Calculated properties

## ordered In0.5Ga0.25Al0.25N (space group #8), uniaxially strained by +1.5% along [100]
PBEsol results
longest Al–neighbour distance in the first coordination sphere: 1.978 Å
average Poisson strain: -0.371 %

## Mg2ZnO3 (space group #139), under biaxial strain of -0.8% in the (001) plane
SevenNet-0 (machine-learned potential) results
strain energy E_s: 1.036 meV/atom
direction-averaged in-plane stress σ_ip (positive for tension): -2.147 GPa

## Nb4AlN5 (space group #166)
MACE-MPA-0 (machine-learned potential) results
lowest zone-centre optic mode frequency (negative when imaginary): 58.18 cm⁻¹

## tungsten ditelluride, 2D form, both in-plane lattice constants changed by -1%
HSEsol results
remark: doubtful: the step to a band edge, which was taken from another method's bands, may not hold here
theoretical band gap: 1.71 eV

## TaAl (space group #123)
PBEsol results
DOS near E_F (about ±0.2 eV): 0.367 states/eV per atom
total-energy difference E − E_C2/m: -107.8 meV/atom

## zinc germanium nitride (space group #156), uniaxially strained by +2.4% along [11-20]
PET-OMAD-S (machine-learned potential) results
strain energy E_s: 4.247 meV/atom
uniaxial tensile stress (negative in compression): 4.806 GPa

## ordered Ba0.5Ca0.5TiO3 (space group #38)
rigid-ion Morse (force field) results
remark: doubtful: it relaxed to a cell whose proportions differ from the given one's by over 8%
mean atomic volume: 12.1 Å^3/atom

## tungsten mononitride (space group #194)
PBE results
cell length a: 2.855 Å
length of lattice vector c: 11.59 Å
density ρ: 16.05 g/cm^3
mean distance to the closest neighbouring atom: 2.176 Å
shortest W–neighbor distance in the first coordination shell: 2.157 Å
longest W–neighbour distance in the first coordination sphere: 2.234 Å
measured: WN (hexagonal, P-6m2): density 15940 kg/m³

## V2HF (space group P-4m2), on the lattice of Ti2HF
PBE results
remark: doubtful
largest atomic spin magnetic moment: 0.858 μ_B

## SbBPAs (space group #160), at the lattice parameters of TlBPAs
PBE+D3 results
density of states at the Fermi energy: 0.431 states/eV per atom
mean Fermi speed: 5.610 10⁵ m/s

## PtCoTaAs3 (space group #26)
PBE results
cell length a: 3.589 Å
cell parameter along the b axis: 9.303 Å
length of lattice vector c: 5.730 Å

## CdCl2 (space group P-3m1)
PBE+D3(BJ) results
static dielectric constant κ: 7.1